Calculated properties

Within GGA-PBEsol, a nanosheet of In₂TeS (remark: doubtful: the cell and its end members may not have kept one structure) is found to have an enthalpy of mixing from the two-dimensional end members InTe and InS of the same structure type of 11.62 meV/atom.